{"formula": "RbUO3Cl", "sg": "P21/m", "case": "(100) surface, ending in Rb over O, from the bulk band edges", "xc": "r2SCAN", "CBM depth below vacuum [eV]": 3.7}
{"formula": "BaUO4", "sg": "Pbcm", "case": "(010) surface, ending in Ba over 2 O, from the bulk band edges", "xc": "HSE06", "CBM depth below vacuum [eV]": 0.9}
{"formula": "BHO₄Zn₂", "sg": "P2₁, monoclinic", "case": "(101̄) face, OH-terminated, with Zn beneath, from the bulk band edges", "xc": "r2SCAN", "CBM depth below vacuum [eV]": 2.1}
{"formula": "B₆O₁₂TeZn₄", "sg": "I4̄3m, cubic", "case": "(100) face, terminated by half a plane of B, with 2 Zn beneath, from the bulk band edges", "xc": "r2SCAN", "CBM depth below vacuum [eV]": 2.7}
{"formula": "ordered Mg₀.₅Hg₀.₅S", "sg": "R3m, rhombohedral", "case": "(011̄8) face, terminated by MgS (out of MgHgS₂), with MgHgS₂ beneath, from the bulk band edges", "xc": "HSE06", "CBM depth below vacuum [eV]": 4.8}
{"formula": "CrN", "sg": "Immm, orthorhombic", "case": "(211) face, N-terminated, with Cr beneath, from the bulk band edges", "xc": "r2SCAN", "CBM depth below vacuum [eV]": 4.6}
{"formula": "BaSrAs2", "sg": "P-62m", "case": "(10-11) surface, ending in half a plane of Sr over BaAs, from the bulk band edges", "xc": "r2SCAN+rVV10", "CBM depth below vacuum [eV]": 2.4}
{"formula": "LaP₆Si₂", "sg": "Cmc2₁, orthorhombic", "case": "(010) face, terminated by 3 P, with LaP₃ beneath, from the bulk band edges", "xc": "r2SCAN", "CBM depth below vacuum [eV]": 4.0}
{"formula": "antimonselite (Sb₂Se₃)", "case": "(101) face, Se-terminated, with Se beneath, from the bulk band edges", "xc": "r2SCAN+rVV10", "CBM depth below vacuum [eV]": 4.8, "measured": "Sb2Se3 (Pnma): electron affinity 4.15 eV"}
{"formula": "Bi₂O₅Sr₂", "sg": "P2₁/m, monoclinic", "case": "(001) face, Bi-terminated, with 2 O beneath, from the bulk band edges", "xc": "r2SCAN", "CBM depth below vacuum [eV]": 2.2}
{"formula": "ZrGe2O6", "sg": "C2/c", "case": "(110) surface, ending in O over O and Zr, from the bulk band edges", "xc": "r2SCAN", "CBM depth below vacuum [eV]": 2.7}
{"formula": "Ca₂HfMnO₆", "sg": "P2₁/c, monoclinic", "case": "(010) face, O-terminated, with O and Ca beneath, from the bulk band edges", "xc": "HSE06", "CBM depth below vacuum [eV]": 3.9}
{"formula": "Ni₃S₈Ta₂", "sg": "Pbam, orthorhombic", "case": "(100) face, S-terminated, with Ni, S, S, Ta and S beneath, from the bulk band edges", "xc": "r2SCAN", "CBM depth below vacuum [eV]": 5.0}
{"formula": "Ca₂NbO₆Rh", "sg": "P2₁/c, monoclinic", "case": "(001) face, Ca₂O₂-terminated, with 2 O beneath, from the bulk band edges", "xc": "HSE06", "CBM depth below vacuum [eV]": 1.6}
{"formula": "Sr2HfS4", "sg": "Pbam", "case": "(010) surface, ending in S over Hf, from the bulk band edges", "xc": "HSE06", "CBM depth below vacuum [eV]": 4.1}
{"formula": "tetragonal CaO₃Ti", "case": "(001) face, CaO-terminated, with TiO₂ beneath, from the bulk band edges", "xc": "r2SCAN", "CBM depth below vacuum [eV]": 1.6}
{"formula": "As₄CdGe₂Mg", "sg": "I4̄, tetragonal", "case": "(001) face, terminated by half a plane of CdGe, with 2 As beneath, from the bulk band edges", "xc": "HSE06", "CBM depth below vacuum [eV]": 4.1}
{"formula": "Ni₄O₅Zn", "sg": "C2/m, monoclinic", "case": "(312̄) face, Ni4O5Zn-terminated, with Ni4O5Zn beneath, from the bulk band edges", "xc": "r2SCAN+U", "CBM depth below vacuum [eV]": 2.2}
{"formula": "Sn2Se3S", "sg": "P-1", "case": "(-111) surface, ending in Se over S, from the bulk band edges", "xc": "r2SCAN+rVV10", "CBM depth below vacuum [eV]": 5.6}
{"formula": "AsBiCd₂O₆", "sg": "Cmc2₁, orthorhombic", "case": "(010) face, terminated by 2 O, with OAs beneath, from the bulk band edges", "xc": "HSE06", "CBM depth below vacuum [eV]": 4.0}
{"formula": "C20H26CoF8N4O10", "sg": "P-1", "case": "(001) surface, ending in F (out of CFH) over F (out of FH2), half a plane of H and C2O2, from the bulk band edges", "xc": "HSE06", "CBM depth below vacuum [eV]": 2.0}
{"formula": "C₄H₆HgN₈", "sg": "I4₁/a, tetragonal", "case": "(100) face, terminated by half a plane of N, with CH beneath, from the bulk band edges", "xc": "HSE06", "CBM depth below vacuum [eV]": 2.3}
{"formula": "AlBa₂LaSe₅", "sg": "Cmc2₁, orthorhombic", "case": "(010) face, LaSe-terminated, with Se beneath, from the bulk band edges", "xc": "r2SCAN+rVV10", "CBM depth below vacuum [eV]": 3.2}
{"formula": "F₆LiTa", "sg": "R3̄, rhombohedral", "case": "(112̄6) face, F-terminated, with 2 F beneath, from the bulk band edges", "xc": "HSE06", "CBM depth below vacuum [eV]": 3.5}